Computed values

- hydroxylated α-cristobalite SiO2(101) (single silanols, 4.9 OH/nm²), band of the Si-O stretch of OH bonded to Si (one mode per cell) at the reacting site before the step O-HfCl(OH)2* + H2O → O-Hf(OH)3* + HCl (earlier: HfCl4 binds at O-H and loses Cl as HCl, then H2O replaces the grafted group's Cl with OH, releasing HCl (twice)), cell area 1.6 nm²: DFT-PBEsol mean length of the bonds involved in the stretch 1.624 Å